Computed values

- TmCrTeO6 in P-31c: r2SCAN+U shifted to the HSE06 gap no(589 nm) 2.01, real part of the refractive index for E ∥ c at 589 nm 1.91
- CoFe(PO₄)₂ in P2₁/m: r2SCAN+U average volume per atom 11.3 Å^3/atom
- SrLa₂Pt₂ in P4/mbm: r2SCAN Sr-site Vzz 5.17 ×10²¹ V/m², Sr quadrupolar asymmetry parameter ηQ 0.00, magnitude of the Sr quadrupole coupling constant 38.1 MHz, Sr NQR frequency ν_NQR (highest line) 6.35 MHz, La-site Vzz 8.87 ×10²¹ V/m², La quadrupolar asymmetry parameter ηQ 0.31
- WFe₂Ni in P4/mmm: r2SCAN average volume per atom 11.9 Å^3/atom
- Pb₂AlSnS₅ in Cmc2₁: r2SCAN Al-site Vzz -1.24 ×10²¹ V/m², Al quadrupolar asymmetry parameter ηQ 0.63, magnitude of the Al quadrupole coupling constant 4.41 MHz, Al NQR frequency ν_NQR (highest line) 1.24 MHz, Sn-site Vzz -1.48 ×10²¹ V/m², Sn quadrupolar asymmetry parameter ηQ 0.83
- Zn2AlTe4 in P-42m: r2SCAN+rVV10 C11 42.1 GPa, C12 38.8 GPa, C13 31.7 GPa, C33 50.3 GPa, C44 7.8 GPa, C66 20.6 GPa
- BiMnOsO₆ in P4₂nm: r2SCAN+U magnetic moment per atom 0.11 μB per atom
- Hf₂Pd₃Pt₃ in Pmmm: r2SCAN density of states at the Fermi energy including spin-orbit interaction 0.09 per eV per atom
- CaAgSn₂ in Cmcm: r2SCAN average volume per atom 25.1 Å^3/atom
- V2W3Mo in C2/m: r2SCAN C44 95.4 GPa, C55 95.3 GPa, C66 86.7 GPa, C15 -21.7 GPa, C25 -1.4 GPa, C35 22.3 GPa
- Cs₂Co₃S₄ in Ibam: HSE06 calculated Eg (direct) 2.96 eV
- KLiHg₂Br₆ in R-3: r2SCAN+rVV10 shifted to the HSE06 gap E_onset (direct absorption, α = 1/μm) 3.49 eV, calculated blueshift of the absorption onset from the bandgap 0.00 eV, E_onset (direct absorption, α = 10/μm) 3.89 eV, direct-transition absorption coefficient α(589 nm) 0.00 per μm, maximum theoretical PV efficiency for a 0.5-micrometer-thick absorber (direct absorption only) 1.3 %
- Ba₂Re₆S₁₁ in R-3c: r2SCAN C11 88.4 GPa, C12 33.9 GPa, C13 46.5 GPa, C33 157 GPa, C44 38.5 GPa, C14 -4.3 GPa
- Mg₂Zn₄Ga₃ in P-1: r2SCAN C45 0.2 GPa, C46 0.4 GPa, C56 3.9 GPa
- PbGdAgTe₃ in P2₁/m: r2SCAN+rVV10 shortest Ag–Te bond length 2.82 Å, shortest Gd–Te bond length 3.07 Å, shortest Pb–Te bond length 3.29 Å
- Hf₂TiNiPd₃As₄ in Pm: r2SCAN average volume per atom 17.0 Å^3/atom
- SmRu2CP in Cmcm: r2SCAN optical reflectivity R at 450 nm 48 %, optical reflectivity R at 550 nm 48 %, optical reflectivity R at 633 nm 49 %, optical reflectivity R at 650 nm 49 %
- CuPdS₆ in P-1: r2SCAN+rVV10 number of electrons in occupied 3d states per Cu atom 9.6, occupied Cu 3d band centre relative to EF -3.04 eV, number of electrons in occupied 4d states per Pd atom 8.9, occupied Pd 4d band centre relative to EF -3.21 eV, number of electrons in occupied 3p states per S atom 4.3, occupied S 3p band centre relative to EF -4.15 eV
- Ag₂Au₃In in Pmmn: r2SCAN worst-axis resistivity scaling figure of merit ρ0 × λ 16.6 ×10⁻¹⁶ Ω m²
- SrRh in Pnma: r2SCAN Sr-site Vzz -4.95 ×10²¹ V/m², Sr quadrupolar asymmetry parameter ηQ 0.12, magnitude of the Sr quadrupole coupling constant 36.5 MHz, Sr NQR frequency ν_NQR (highest line) 6.07 MHz, Rh-site Vzz 6.76 ×10²¹ V/m², Rh quadrupolar asymmetry parameter ηQ 0.54
- LaPd₄Cu₂ in I4/mmm: r2SCAN number of electrons in occupied 3d states per Cu atom 9.8, occupied Cu 3d band centre relative to EF -2.38 eV
- Ca₄Mg₃Zn in P4/mmm: r2SCAN C11 42.8 GPa, C12 17.7 GPa, C13 25.3 GPa, C33 33.5 GPa, C44 31.0 GPa, C66 22.5 GPa
- Na2Y(CO3)2(OH) in C2/c: r2SCAN+rVV10 modulus of rigidity (G) 21.3 GPa, elastic modulus 56.3 GPa, Poisson's ratio ν 0.32, crystallographic density Dx 3.09 g/cc, bulk modulus 51.1 GPa, universal anisotropy 1.1
- rhodium(IV) fluoride in P2₁/c: r2SCAN+rVV10 hydrostatic pressure coefficient of the energy gap 0.4 meV/GPa, calculated volumetric deformation potential of the energy gap -0.01 eV, calculated slope of the minimum direct gap vs. ln(V/V0) -0.05 eV, d ln M/d ln V 0.08, bulk modulus 31.8 GPa
- Ag₇ScF₁₂ in R-3: r2SCAN (remark: metallic, and in good metals electrons carry most of the heat) ratio of bulk modulus to shear modulus 5.40, vl 3.54 km/s, sound velocity vT (shear mode) 1.36 km/s, vm 1.55 km/s, Debye characteristic temperature 188 K, lower limit of lattice thermal conductivity 0.58 W/m·K
- Ba2Mg in Pnma: r2SCAN plasma frequency ωp 0.73 eV, rms Fermi velocity ⟨v_F²⟩^(1/2) 1.71 ×10⁵ m/s, figure of merit ρ0λ 178 ×10⁻¹⁶ Ω m², minimum plasma frequency 0.57 eV, ħω_p (max) 0.80 eV, figure of merit ρλ along the optimal transport axis 153 ×10⁻¹⁶ Ω m²
- TlZnP3O9 in Pbcm: r2SCAN hole eff. mass (a direction) 5.8 m_0, effective hole mass parallel to b 6.1 m_0, hole effective mass along the c axis 8.1 m_0
- Sr₂CoPtO₆ in P-1: r2SCAN+U worst-axis resistivity scaling figure of merit ρ0 × λ 36.8 ×10⁻¹⁶ Ω m², degree of transport spin polarisation -100 %
- Y₂SbH₃ in C2/m: r2SCAN E_form -0.91 eV per atom
- C₅H₉N₂O₈Yb in C222₁: r2SCAN+rVV10 number of electrons in occupied 2p states per N atom 4.1, DOS-weighted average of E − E_VBM over occupied N 2p states -5.49 eV, number of electrons in occupied 1s states per H atom 0.7, DOS-weighted average of E − E_VBM over occupied H 1s states -6.22 eV, number of electrons in occupied 5d states per Yb atom 1.2, DOS-weighted average of E − E_VBM over occupied Yb 5d states -4.55 eV
- TiNiZn₂ in F-43m: r2SCAN plasma frequency ωp 2.89 eV, rms Fermi velocity ⟨v_F²⟩^(1/2) 3.12 ×10⁵ m/s, figure of merit ρ0λ 19.7 ×10⁻¹⁶ Ω m²
- BaPd₃In₂ in Cmcm: r2SCAN worst-axis resistivity scaling figure of merit ρ0 × λ 37.0 ×10⁻¹⁶ Ω m²